First-principles data

Zr4AlN3 in Pm-3m was studied in r2SCAN (remark: without LO-TO splitting), where its highest phonon wavenumber at q = 0 (without LO–TO splitting) equals 541 cm⁻¹. Within PBEsol, Au2CdSiTe4 in I-42m (remark: without LO-TO splitting) is found to have a highest phonon wavenumber at q = 0 (without LO–TO splitting) of 327 cm⁻¹. TiMoN in P4/nmm was studied in HISS (remark: without LO-TO splitting), where its highest phonon wavenumber at q = 0 (without LO–TO splitting) equals 660 cm⁻¹. Within PET-MAD-S 1.6 (machine-learned potential), TiMoCN in I-4m2 (remark: without LO-TO splitting) is found to have a highest phonon wavenumber at q = 0 (without LO–TO splitting) of 587 cm⁻¹. NiAs-type titanium monoselenide (biaxial ε_∥ = -2%, (11-20) plane) was studied in PET-MAD-S 1.6 (machine-learned potential) (remark: without LO-TO splitting), where its highest phonon wavenumber at q = 0 (without LO–TO splitting) equals 279 cm⁻¹. Within PBEsol, YRh2Ga3 in P6/mmm (remark: without LO-TO splitting) is found to have a highest phonon wavenumber at q = 0 (without LO–TO splitting) of 290 cm⁻¹. Within r2SCAN, Ga4P3As in P3m1 (under biaxial strain of +1% in the (11-20) plane, other dimensions fixed) (remark: without LO-TO splitting) is found to have a highest phonon wavenumber at q = 0 (without LO–TO splitting) of 372 cm⁻¹. Within r2SCAN, MnAgGa in P6_3/mmc (remark: without LO-TO splitting) is found to have a highest phonon wavenumber at q = 0 (without LO–TO splitting) of 222 cm⁻¹. Within EAM (force field), Au3Ag4 in Immm ([010] axis strained uniaxially by +3.6%) (remark: without LO-TO splitting) is found to have a highest phonon wavenumber at q = 0 (without LO–TO splitting) of 166 cm⁻¹. W2Se3Te in P3m1 (biaxial ε_∥ = -3%, (0001) plane) was studied in optB88-vdW (remark: without LO-TO splitting), where its highest phonon wavenumber at q = 0 (without LO–TO splitting) equals 298 cm⁻¹. Fe2PtPd in P4/mmm (under biaxial strain of +2.4% in the (001) plane, other dimensions fixed) was studied in EAM (force field) (remark: without LO-TO splitting), where its highest phonon wavenumber at q = 0 (without LO–TO splitting) equals 224 cm⁻¹. ScAuZnAl in F-43m was studied in r2SCAN (remark: without LO-TO splitting), where its highest phonon wavenumber at q = 0 (without LO–TO splitting) equals 241 cm⁻¹. Within PET-OMAD-S (machine-learned potential), Sr2SeH2 in I4/mmm (remark: without LO-TO splitting) is found to have a highest phonon wavenumber at q = 0 (without LO–TO splitting) of 935 cm⁻¹. Within PBEsol, Al4AsBi3 in Pmm2 (remark: without LO-TO splitting) is found to have a highest phonon wavenumber at q = 0 (without LO–TO splitting) of 328 cm⁻¹. Within PBEsol, CsRbHOCl in P1 (remark: without LO-TO splitting) is found to have a highest phonon wavenumber at q = 0 (without LO–TO splitting) of 3645 cm⁻¹. Within SevenNet-0 (machine-learned potential), Cs4RbCuO2Te in P4/mmm (remark: without LO-TO splitting) is found to have a highest phonon wavenumber at q = 0 (without LO–TO splitting) of 611 cm⁻¹. Within r2SCAN+D3(BJ), tellurium trioxide in R-3c (remark: without LO-TO splitting) is found to have a highest phonon wavenumber at q = 0 (without LO–TO splitting) of 853 cm⁻¹. Cs2SbOCl5 in I4mm was studied in HSE06 (remark: without LO-TO splitting), where its highest phonon wavenumber at q = 0 (without LO–TO splitting) equals 785 cm⁻¹. Within PBEsol, RuCo2GeSi2 in P4mm (remark: without LO-TO splitting) is found to have a highest phonon wavenumber at q = 0 (without LO–TO splitting) of 396 cm⁻¹. Al2B2P3As in P3m1 was studied in BEEF-vdW (remark: without LO-TO splitting), where its highest phonon wavenumber at q = 0 (without LO–TO splitting) equals 712 cm⁻¹. Within HSE06, Mg6CuAg in I4/mmm (remark: without LO-TO splitting) is found to have a highest phonon wavenumber at q = 0 (without LO–TO splitting) of 247 cm⁻¹. Rb2NbSeCl5 in I4mm (at 2 gigapascals) was studied in PBEsol (remark: without LO-TO splitting), where its highest phonon wavenumber at q = 0 (without LO–TO splitting) equals 347 cm⁻¹. Cu2Ir in Cmcm was studied in PBEsol (remark: without LO-TO splitting), where its highest phonon wavenumber at q = 0 (without LO–TO splitting) equals 237 cm⁻¹. Within MACE-MPA-0 (machine-learned potential), ZnHg4Se5 in I-4 (remark: without LO-TO splitting) is found to have a highest phonon wavenumber at q = 0 (without LO–TO splitting) of 180 cm⁻¹.